Computed values

- GeSi3 in P2/m, +0.5% uniaxial strain along [100]: GGA-PBE (remark: doubtful: the gap is so narrow that the bands may be inverted) directional harmonic mean hole mass ⟨1/m_h*⟩⁻¹ 0.202 mₑ
- AlGaN2 in Cm: GGA-PBEsol directional harmonic mean hole mass ⟨1/m_h*⟩⁻¹ 0.599 mₑ